{"compound": "film of crystalline Ir3Au on a-ZrO2, interfacial oxygen 4.5 nm⁻²", "method": "r2SCAN meta-GGA", "remark": "a learned potential made the glass", "metal work function after separation from the dielectric [eV]": 6.202, "rigid work of separation [J m⁻²]": 1.907}
{"compound": "film of crystalline Mo3Nb on a-ZrO2, interfacial oxygen 2 nm⁻²", "method": "r2SCAN meta-GGA", "remark": "a learned potential made the glass", "metal work function after separation from the dielectric [eV]": 4.221, "rigid work of separation [J m⁻²]": 3.134}
{"compound": "film of largely disordered Hf3Ru on a-Al2O3, interfacial oxygen 7 nm⁻²", "method": "r2SCAN meta-GGA", "remark": "a learned potential made the glass", "metal work function after separation from the dielectric [eV]": 3.799}
{"compound": "film of crystalline NbRh on a-HfO2", "method": "r2SCAN meta-GGA", "remark": "a learned potential made the glass", "metal work function after separation from the dielectric [eV]": 4.213, "rigid work of separation [J m⁻²]": 3.272}
{"compound": "largely disordered Pd3La on amorphous ZrO2 with 2 O/nm² between them", "method": "r2SCAN meta-GGA", "remark": "a learned potential made the glass", "metal work function after separation from the dielectric [eV]": 3.249, "rigid work of separation [J m⁻²]": 3.408}
{"compound": "BiSi on amorphous HfO2", "method": "r2SCAN meta-GGA", "remark": "a learned potential made the glass", "metal work function after separation from the dielectric [eV]": 4.289, "rigid work of separation [J m⁻²]": 0.629}
{"compound": "crystalline PtRe on amorphous Al2O3 with 7 O/nm² between them", "method": "r2SCAN meta-GGA", "remark": "a learned potential made the glass", "metal work function after separation from the dielectric [eV]": 6.178, "rigid work of separation [J m⁻²]": 1.523}
{"compound": "MgRu on amorphous ZrO2", "method": "r2SCAN meta-GGA", "remark": "a learned potential made the glass", "metal work function after separation from the dielectric [eV]": 3.337, "rigid work of separation [J m⁻²]": 2.128}
{"compound": "film of crystalline HfNb on a-ZrO2", "method": "r2SCAN meta-GGA", "remark": "a learned potential made the glass", "metal work function after separation from the dielectric [eV]": 4.179, "rigid work of separation [J m⁻²]": 4.508}
{"compound": "film of largely disordered Be3Zr on a-HfO2, interfacial oxygen 4.5 nm⁻²", "method": "r2SCAN meta-GGA", "remark": "a learned potential made the glass", "metal work function after separation from the dielectric [eV]": 3.764}
{"compound": "film of crystalline NbWC2 on a-ZrO2, interfacial oxygen 7 nm⁻²", "method": "r2SCAN meta-GGA", "remark": "a learned potential made the glass", "metal work function after separation from the dielectric [eV]": 5.634}
{"compound": "film of largely disordered MgNb on a-HfO2, interfacial oxygen 4.5 nm⁻²", "method": "r2SCAN meta-GGA", "remark": "a learned potential made the glass", "metal work function after separation from the dielectric [eV]": 3.699}
{"compound": "Os3Ta on amorphous ZrO2", "method": "r2SCAN meta-GGA", "remark": "a learned potential made the glass", "metal work function after separation from the dielectric [eV]": 4.486, "rigid work of separation [J m⁻²]": 3.298}
{"compound": "film of crystalline Ru3Sc on a-Al2O3, interfacial oxygen 2 nm⁻²", "method": "r2SCAN meta-GGA", "remark": "a learned potential made the glass", "metal work function after separation from the dielectric [eV]": 3.534, "rigid work of separation [J m⁻²]": 3.166}
{"compound": "film of Ni3Zn on a-HfSiO4", "method": "r2SCAN meta-GGA", "remark": "a learned potential made the glass", "metal work function after separation from the dielectric [eV]": 4.233, "rigid work of separation [J m⁻²]": 0.812}
{"compound": "film of crystalline TiWN2 on a-HfO2, interfacial oxygen 7 nm⁻²", "method": "r2SCAN meta-GGA", "remark": "a learned potential made the glass", "metal work function after separation from the dielectric [eV]": 6.257}
{"compound": "W3Ir on amorphous ZrO2", "method": "r2SCAN meta-GGA", "remark": "a learned potential made the glass", "metal work function after separation from the dielectric [eV]": 4.389, "rigid work of separation [J m⁻²]": 3.419}
{"compound": "film of largely disordered Al3Ir on a-ZrO2, interfacial oxygen 2 nm⁻²", "method": "r2SCAN meta-GGA", "remark": "a learned potential made the glass", "metal work function after separation from the dielectric [eV]": 4.225, "rigid work of separation [J m⁻²]": 3.144}
{"compound": "NbPb on amorphous HfO2", "method": "r2SCAN meta-GGA", "remark": "a learned potential made the glass", "metal work function after separation from the dielectric [eV]": 4.075, "rigid work of separation [J m⁻²]": 0.356}
{"compound": "film of Lu3Pt on a-Al2O3", "method": "r2SCAN meta-GGA", "remark": "a learned potential made the glass", "metal work function after separation from the dielectric [eV]": 3.043, "rigid work of separation [J m⁻²]": 3.643}
{"compound": "film of Ta3Al on a-HfSiO4", "method": "r2SCAN meta-GGA", "remark": "a learned potential made the glass", "metal work function after separation from the dielectric [eV]": 4.070, "rigid work of separation [J m⁻²]": 1.500}
{"compound": "film of largely disordered PbRu on a-HfO2, interfacial oxygen 7 nm⁻²", "method": "r2SCAN meta-GGA", "remark": "a learned potential made the glass", "metal work function after separation from the dielectric [eV]": 4.253}
{"compound": "film of crystalline MoTi on a-Al2O3, interfacial oxygen 2 nm⁻²", "method": "r2SCAN meta-GGA", "remark": "a learned potential made the glass", "metal work function after separation from the dielectric [eV]": 4.434, "rigid work of separation [J m⁻²]": 3.110}
{"compound": "film of crystalline IrMo on a-HfSiO4", "method": "r2SCAN meta-GGA", "remark": "a learned potential made the glass", "metal work function after separation from the dielectric [eV]": 4.855, "rigid work of separation [J m⁻²]": 1.763}